Calculated properties

At the HSE level, K2DyTmTe4 (space group P2/m, no. 10) (remark: 4f levels left out) shows a theoretical Eg (direct) of 1.92 eV, a theoretical fundamental gap including spin–orbit effects of 1.61 eV and a theoretical lowest direct energy gap with spin–orbit effects of 1.61 eV.
According to HSE, K4Bi2O5 (space group P-1, no. 2) has a theoretical Eg (direct) of 3.79 eV, a theoretical fundamental gap including spin–orbit effects of 3.70 eV and a theoretical lowest direct energy gap with spin–orbit effects of 3.71 eV.